When Ca1 O4 Rb2 Zr1 [Pbcm, orthorhombic] is calculated with HSE, the calculated direct band gap is 5.44 eV.
We ran HSE on B3 N6 Na1 Sr4 [Im-3m, cubic] and found that its calculated direct band gap is 4.05 eV.